| Crystal | Space group | System | Theory | Remark | Result |
|---|---|---|---|---|---|
| Ti2W4CN5 | P3m1 | - | HSE06 hybrid DFT | - | near-Fermi-level density of states (DOS, window half-width ≈ 0.4 eV) 0.322 states/eV per atom |
| Ca3Pt2Au | Cmmm | - | optPBE-vdW | - | near-Fermi-level density of states (DOS, window half-width ≈ 0.2 eV) 0.309 states/eV per atom |
| Si5Ge3Sn2 | Cm | - | rSCAN | doubtful: it includes the strain energy of another functional's geometry | enthalpy of formation 0.07 eV per atom |
| Zn6S5Se | P1 | neutral S self-interstitial (S_i), 36-atom cell, from the pure elements | HSE06 hybrid DFT | doubtful: it includes the strain energy of another functional's geometry | energy of formation 2.47 eV |
| YPd6Cu6 | C2/m | Au on the Pd site (Au_Pd) (site 3 of 3), 1 in 12 | r2SCAN meta-GGA | - | substitution energy 0.10 eV |
| Au4Ga3Sb3 | P3m1 | In substituting for Au (site 3 of 4), 1 in 12 | DFT (PBEsol) | - | near-Fermi-level density of states (DOS, window half-width ≈ 0.4 eV) 0.373 states/eV per atom |
| L10 CoNi | P4/mmm | - | MS0 | doubtful: it includes the strain energy of another functional's geometry | mixing energy relative to Ni and Co in the Fm-3m structure 18.97 meV/atom |
| TiNiSi | P-62m | neutral Ni vacancy (V_Ni), 27-atom cell | HSE06 hybrid DFT | - | near-Fermi-level density of states (DOS, window half-width ≈ 0.4 eV) 0.403 states/eV per atom |